Computed values

compound & symmetry & case & functional & remark & result \\
\hline
an isolated pair of neutral Cr and Ta atoms & - & lowest electronic state found, classical scattering by the repulsive part of the potential, by centre-of-mass energy & scalar-relativistic MP2 & not checked against measurements; less sure, as one determinant describes the pair poorly; far from CCSD(T), as second order isn't enough & momentum-transport cross section for collisions at 100 eV 3.72 Å²; momentum-transport cross section for collisions at 300 eV 2.52 Å²; momentum-transport cross section for collisions at 1000 eV 1.49 Å²; momentum-transport cross section for collisions at 3000 eV 0.816 Å² \\
N2 adsorbed on Ni/Si-terminated NiSi(111) & - & - & rev-vdW-DF2 & - & shortest N–Si bond length between adsorbate and surface 1.80 angstrom; shortest N–Ni bond length between adsorbate and surface 1.94 angstrom; N–N bond distance in the adsorbate 1.38 angstrom \\
In-Ga-Zn oxide (amorphous, 1:3:6 metal atomic ratio) & - & Ga atom (neighbours O at 1.91, 1.92 and 1.93 Å; H at 1.73 Å; nearest metal Zn at 2.61 Å; 1.73 Å from the defect) with the most spin in its sphere at an O vacancy holding one H (charge 0; as H on metal; the missing O was bonded to 2 Ga and 1 Zn; nearest metals Ga at 1.8 Å, Zn at 2.0 Å, Ga at 2.4 Å, Zn at 2.5 Å and Zn at 3.1 Å) & HSE06 on r2SCAN geometries & not checked against measurements; a learned potential made the glass; it may ionize in a larger cell; this method's Ga and In couplings were 30 to 70% too small in two measured radicals; the isotropic part lacks core polarization; this form is never the stable one in HSE06 & ⁶⁹Ga isotropic hyperfine coupling constant 1130 MHz; principal value of A(⁶⁹Ga) with the smallest magnitude 1069 MHz; ⁶⁹Ga hyperfine coupling Ayy (intermediate-magnitude principal value) 1073 MHz; ⁶⁹Ga HFC tensor principal value of greatest magnitude 1249 MHz \\
Mo(110) with 5.4×10¹⁴ Cl/cm² on its terrace & - & etch step *MoOCl3 + *Cl → MoOCl4(g) (the Mo is an adatom, and takes Cl from the terrace), 1.12 nm² surface cell & RPBE//r2SCAN+rVV10 & not checked against measurements & E_rxn to the isolated products 2.96 eV; surface reaction energy before product desorption 0.69 eV; ΔE_des of the gaseous product 2.27 eV; reaction energy to the adsorbed product in its most stable configuration found 0.06 eV; ΔE_des of the volatile product from its most stable adsorbed configuration located 2.90 eV \\
SF6 adsorbed on α-cristobalite SiO2(101) with 2.4 OSiMe3 and 2.4 OH per nm² & - & coverage 0.61 per nm², intact & rev-vdW-DF2//r2SCAN+rVV10 & not checked against measurements; one of several forms of this termination & energy of adsorption, negative when adsorption is favorable -0.19 eV \\
Si–Ge bond cleavage in SiH(GeH₃)F-GeH₃ (a cluster model of SiGe) by HF in aqueous solution & - & plus 3 explicit H2O, etchant conc. 1 M, proceeding associatively & ωB97M-V/SMD//B3LYP-D4 & this method missed its lab check & ΔE_elec of the reactant complex vs. separated reactants -27.9 kJ/mol; electronic energy of TS1 (Si–F bond formation and H transfer) relative to the separated reactants -19.4 kJ/mol; ΔE_elec of the first intermediate (adduct) vs. separated reactants -29.3 kJ/mol; electronic energy of the second transition state (Si–Ge bond breaking) with respect to the isolated reactants 20.2 kJ/mol; electronic energy of IM2 (bond cleaved, new group attached to the centre) with respect to the isolated reactants 13.9 kJ/mol; ΔE(TS3, H transfer) relative to isolated reactants 27.7 kJ/mol \\
bimolecular gas-phase exchange SiH₂Cl₂ + Zn(C₂H₅)₂ → SiH₂ClCH₂CH₃ + Zn(C₂H₅)Cl & - & - & transition-state theory with Eckart tunneling on ωB97M-V//ωB97X-D3(BJ) & not checked against measurements & log₁₀[k∞(100 °C)/(cm³ molec⁻¹ s⁻¹)] -26.7; log₁₀[k∞(200 °C)/(cm³ molec⁻¹ s⁻¹)] -24.3; log₁₀[k∞(300 °C)/(cm³ molec⁻¹ s⁻¹)] -22.7; log₁₀[k∞(400 °C)/(cm³ molec⁻¹ s⁻¹)] -21.5 \\
ZnInGaO4 & R3m & vacancy on Zn's site, ordered model, charge -2, no free-carrier scattering, 1e20 defects/cm³, 300 K, relaxation-time approximation & PBEsol (partly with r2SCAN force constants) + T-matrix and Boltzmann transport & the same calculation in r2SCAN missed its lab check on dopants that give free carriers; the defect's scattering is probably a little low; the real, disordered material conducts heat much less well; a lower structure may have been missed; this charge state may not be the stable one & frequency at which the cumulative κL reaches 50% of its total 1.3 THz; phonon mean-free-path threshold below which 50% of heat conduction occurs 240 nm \\
TiSi2 & Fddd & N trapped at a vacancy of Ti, N next to 2 Si, including the vacancy's formation, N taken from N2 gas, removed Ti referred to the pure element & PBEsol on rescaled r2SCAN geometries & not checked against measurements & solution energy without ZPE correction 4.04 eV; solution energy E_sol with r²SCAN ZPE 4.06 eV \\
boron nitride (BN) & #216 & Cl at an interstitial site (Clᵢ) & DD-RSH-CAM & this charge state isn't settled & nearest-neighbour distance dNN of Cl (neighbour: B), charge +2 1.62 angstrom \\
gas-phase EI fragmentation CF₃CH₂CF₃ + e⁻ → [CF₃CH₂CF₂]⁺ + F + 2e⁻ & - & parent molecule: 1,1,1,3,3,3-hexafluoropropane & ωB97M-V//ωB97X-D3(BJ) & - & thermodynamic energy threshold E_thr at 0 K 13.55 eV \\
β-Si3N4(0001) with 6.0 NH2 and 6.0 NH per nm² & - & band of the rock of CH3 bonded to Si (2 modes per cell) at the reacting site after the step N-H* + SiMe2(NMe2)2 → N-SiMe(NMe2)2* + CH4, 1.5 nm² cell & GGA-PBEsol & such values missed their lab check in r2SCAN+rVV10; the product may have lower forms & ω_harm (intensity-weighted mean) 789 cm⁻¹ \\